First-principles data

## Ti-doped m-HfO$_{2}$ (P21/c), 12.5 cat% Ti, clamped to the polar phase's (001) plane at 0% biaxial strain, in its own lowest orientation, one quasi-random Hf28Ti4O64 cell
r2SCAN+rVV10 results
effective coordination number of titanium: 6.0
mean bond length at Ti sites: 2.019 Å
effective coordination number of hafnium: 6.8
mean bond length at Hf sites: 2.122 Å
effective coordination number of oxygen: 3.4
mean bond length at O sites: 2.108 Å

## Ti-doped tetragonal ZrO$_{2}$ (P42/nmc) with 6.25% of the cation sites substituted, stress-free, one quasi-random Zr30Ti2O64 cell
r2SCAN+rVV10 results
effective coordination number of titanium: 4.2
mean bond length at Ti sites: 1.890 Å
effective coordination number of zirconium: 6.6
mean bond length at Zr sites: 2.148 Å
effective coordination number of oxygen: 3.1
mean bond length at O sites: 2.127 Å

## defective SrTiO$_{3}$ in the perovskite structure with 1 Sr vacancy and 2 Ti-site Nb per 4 f.u., lowest arrangement found, stress-free, space group C2
r2SCAN+rVV10 results
remark: not checked against measurements
Ti effective coordination number: 5.8
maximum displacement of titanium atoms from their ideal sites: 0.11 Å
average distance from Nb to its bonded neighbors: 1.969 Å
shortest Nb bond length: 1.892 Å
Nb effective coordination number: 5.7
maximum displacement of niobium atoms from their ideal sites: 0.13 Å

## Ti-doped polar orthorhombic HfO$_{2}$ (Pca2₁) with Ti on 9.38% of cation sites, stress-free, one quasi-random Hf29Ti3O64 cell
r2SCAN+rVV10 results
effective coordination number of titanium: 5.8
mean bond length at Ti sites: 2.006 Å
effective coordination number of hafnium: 6.7
mean bond length at Hf sites: 2.127 Å
effective coordination number of oxygen: 3.4
mean bond length at O sites: 2.113 Å

## Ti-doped tetragonal ZrO$_{2}$ (P42/nmc) with 12.5% of the cation sites substituted, clamped to the polar phase's (111) plane at 0% biaxial strain, in its own lowest orientation, one quasi-random Zr28Ti4O64 cell
r2SCAN+rVV10 results
remark: the tetragonal cell is distorted, and is tetragonal only on average
effective coordination number of titanium: 4.7
mean bond length at Ti sites: 1.912 Å
effective coordination number of zirconium: 6.4
mean bond length at Zr sites: 2.137 Å
effective coordination number of oxygen: 3.0
mean bond length at O sites: 2.101 Å

## Ti-doped Pbcn Hf$_{0.5}$Zr$_{0.5}$O$_{2}$ (37.5 cat.% Ti), stress-free, one quasi-random Ti12Hf10Zr10O64 cell
r2SCAN+rVV10 results
effective coordination number of titanium: 5.5
mean bond length at Ti sites: 1.957 Å
effective coordination number of hafnium: 5.8
mean bond length at Hf sites: 2.068 Å
effective coordination number of zirconium: 5.7
mean bond length at Zr sites: 2.083 Å

## perovskite BaTiO3, (001) film clamped to the lattice of SrRuO3, space group P4mm
r2SCAN+rVV10 results
remark: not checked against measurements
Ti effective coordination number: 5.1
maximum displacement of titanium atoms from their ideal sites: 0.21 Å
maximum displacement of oxygen atoms from their ideal sites: 0.05 Å

## anatase cell of 8 TiO$_{2}$ units with 7 of its titanium atoms replaced by tin, one quasi-random cell, stress-free, space group P-42m
r2SCAN+rVV10 results
remark: not checked against measurements
Ti effective coordination number: 6
maximum displacement of titanium atoms from their ideal sites: 0.00 Å
maximum displacement of oxygen atoms from their ideal sites: 0.12 Å

## perovskite phase of PbTiO$_{3}$, (001) film at -2% biaxial strain, space group P4mm
r2SCAN+rVV10 results
remark: not checked against measurements
Ti effective coordination number: 4.9
maximum displacement of titanium atoms from their ideal sites: 0.31 Å
maximum displacement of oxygen atoms from their ideal sites: 0.02 Å

## Ruddlesden-Popper Sr3Ti2O7, (001) film clamped to the lattice of LaNiO3, space group Ccce
r2SCAN+rVV10 results
remark: not checked against measurements
Ti effective coordination number: 5.9
maximum displacement of titanium atoms from their ideal sites: 0.03 Å
maximum displacement of oxygen atoms from their ideal sites: 0.14 Å

## SrTiO$_{3}$ (perovskite, 4 f.u. cell, 1 Ga in place of Ti, 1 F in place of O), lowest arrangement found, stress-free, space group Pm
r2SCAN+rVV10 results
remark: not checked against measurements
Ti effective coordination number: 5.8
maximum displacement of titanium atoms from their ideal sites: 0.17 Å
average distance from Ga to its bonded neighbors: 1.965 Å
shortest Ga bond length: 1.917 Å
Ga effective coordination number: 5.9
maximum displacement of gallium atoms from their ideal sites: 0.08 Å

## tetragonal P42/nmc phase of Hf$_{0.5}$Zr$_{0.5}$O$_{2}$ with Gd (6.25% of cation sites) and Ti (3.12% of cation sites), charge-balanced by vacancies on 1.56% of the O sublattice, stress-free, one quasi-random Zr15Hf14Gd2TiO63 cell
r2SCAN+rVV10 results
effective coordination number of titanium: 4.2
mean bond length at Ti sites: 1.882 Å
effective coordination number of oxygen: 3.3
mean bond length at O sites: 2.145 Å